Simulation summary

the reaction HCOOH* → CHOH* + O* on Ru(10-15) precovered with 1.2 dmpd per nm², 1.69 nm² cell, dmpd: 2,4-dimethylpentadienyl by harmonic transition-state theory on r2SCAN+rVV10//rev-vdW-DF2 (remark: the same calculation in rev-vdW-DF2 missed its lab check on clean surfaces' barriers) → log10 of the rate constant of the forward reaction in s⁻¹ at 200 °C 4.0, log10 of the rate constant of the forward reaction in s⁻¹ at 300 °C 5.6, log10 of the rate constant of the forward reaction in s⁻¹ at 400 °C 6.7, lg(k_rev/s⁻¹) at 300 °C, site-normalised, unit coverages -1.7
the reaction N2O* → NO* + N* on Ir(111) precovered with 1.9 (MeCp) per nm², 1.61 nm² cell by harmonic transition-state theory on RPBE//rev-vdW-DF2 (remark: the barrier may be too high, as the path starts above the reactants' lowest state; the reactant is unbound in this method, so this means little) → log10 of the rate constant of the forward reaction in s⁻¹ at 200 °C 8.6, log10 of the rate constant of the forward reaction in s⁻¹ at 300 °C 9.4, log10 of the rate constant of the forward reaction in s⁻¹ at 400 °C 10.0
the reaction MoF6* → MoF5* + F* on Si-terminated tetragonal MoSi2(112) precovered with 14.5 F per nm², 1.24 nm² cell by harmonic transition-state theory on optB88-vdW//rev-vdW-DF2 (remark: the same calculation in rev-vdW-DF2 missed its lab check on clean surfaces' barriers; the surface itself rearranges; the layer rearranges into a lower form than its reference; it may split as it lands; the layer has a lower arrangement that the search missed; counts from the reactant's rearranged layer; the top may be too high, as its layer is in a higher form than the reactant's; may include a further rebuilding of the surface; no saddle was found on the path) → log10 of the rate constant of the forward reaction in s⁻¹ at 200 °C 11.9, log10 of the rate constant of the forward reaction in s⁻¹ at 300 °C 12.1, log10 of the rate constant of the forward reaction in s⁻¹ at 400 °C 12.3
dissociation of adsorbed CHCHCCH into adsorbed CHCCHC and H on Rh(100) by harmonic transition-state theory on rev-vdW-DF2 (remark: this method missed its lab check on barriers) → log10 of the rate constant of the forward reaction in s⁻¹ at 200 °C 6.9, log10 of the rate constant of the forward reaction in s⁻¹ at 300 °C 8.0, log10 of the rate constant of the forward reaction in s⁻¹ at 400 °C 8.8, lg(k_rev/s⁻¹) at 300 °C, site-normalised, unit coverages 7.3
*Al(CH2CHCH2)Cl2 → *AlCl2 + *CH2CHCH2 on the Al-terminated (10-11) facet of Ni2Al3 by harmonic transition-state theory on optB88-vdW//rev-vdW-DF2 (remark: the same calculation in rev-vdW-DF2 missed its lab check on barriers) → log10 of the rate constant of the forward reaction in s⁻¹ at 200 °C 8.1, log10 of the rate constant of the forward reaction in s⁻¹ at 300 °C 8.9, log10 of the rate constant of the forward reaction in s⁻¹ at 400 °C 9.5, lg(k_rev/s⁻¹) at 300 °C, site-normalised, unit coverages 6.0, log10 of the reactive sticking coefficient at 300 °C 0.0
reaction AlH(CH3)2* → AlH(CH3)* + CH3* on Al-terminated RuAl(100) precovered with 1.9 tmm per nm², 1.07 nm² cell, tmm: trimethylenemethane by harmonic transition-state theory on r2SCAN+rVV10//rev-vdW-DF2 (remark: the same calculation in rev-vdW-DF2 missed its lab check on clean surfaces' barriers) → log10 of the rate constant of the forward reaction in s⁻¹ at 200 °C 0.0, log10 of the rate constant of the forward reaction in s⁻¹ at 300 °C 2.2, log10 of the rate constant of the forward reaction in s⁻¹ at 400 °C 3.8, lg(k_rev/s⁻¹) at 300 °C, site-normalised, unit coverages 5.9, log10 of the reactive sticking coefficient at 300 °C, neglecting site blocking by the layer 0.0
reaction MoH2Cp2* → MoH2(Cp)* + (Cp)* on Mo(110) precovered with 1.7 (Cp) per nm², periodic surface cell of 1.75 square nanometres by harmonic transition-state theory on RPBE//rev-vdW-DF2 (remark: an adsorbate's ring lies on the surface, and has nearly left its metal; may be too fast, as any rise to the separated fragments isn't counted) → log10 of the rate constant of the forward reaction in s⁻¹ at 200 °C 10.7, log10 of the rate constant of the forward reaction in s⁻¹ at 300 °C 11.1, log10 of the rate constant of the forward reaction in s⁻¹ at 400 °C 11.4
reaction Ni(tmeda)Cl* → Ni(tmeda)* + Cl* on Al-terminated NiAl(100), tmeda: tetramethylethylenediamine by harmonic transition-state theory on rev-vdW-DF2 (remark: this method missed its lab check on barriers) → log10 of the rate constant of the forward reaction in s⁻¹ at 200 °C 10.8, log10 of the rate constant of the forward reaction in s⁻¹ at 300 °C 11.1, log10 of the rate constant of the forward reaction in s⁻¹ at 400 °C 11.3, lg(k_rev/s⁻¹) at 300 °C, site-normalised, unit coverages 9.9